First-principles data

We ran MACE-MPA-0 (machine-learned potential) on Zr substituting for Lu (site 2 of 2) in monoclinic Lu2ZnO4 [C2/m] (1 in 8) and found that its ΔE_sub is 0.80 eV.